DFT results

monoclinic ZrO₂, complex formed by a Nb dopant on a Zr site and a Si dopant on a Zr site, charge 0, spin 1/2, about C1 symmetry, nucleus: O with 1 Si at 1.68 Å, 2 Zr at 2.36 to 2.82 Å and 1 Nb at 2.51 Å, 2.51 Å from the atom with the most spin / r2SCAN on HSE06 geometries / quadrupole coupling eQVzz/h of ¹⁷O -5.05 MHz / net spin on the atom (in its Voronoi cell) 0.014 electrons